Cs2NaNF6 (Fm-3m) by GW (G₀W₀@PBE) => calculated band gap 5.4 eV